| Compound | Case | Functional | Remark | Ti Bader charge (ground state) [e] | Bader charge on core-ionised Ti, counting the hole's positive charge [e] |
|---|---|---|---|---|---|
| TiN(111), with a full layer of O in the places of the next N, and H on one O in three | surface Ti atom (bonded to 3 O, and to O of the adsorbate; 0.6 Å above the adsorbate-free surface's top heavy atom) beside intact adsorbed OH, coverage 1.08 per nm² | r²SCAN on r²SCAN+rVV10 geometries | an idealized termination; at best metastable, as a reacted form is lower; a bond of the surface opens | 2.20 | 1.82 |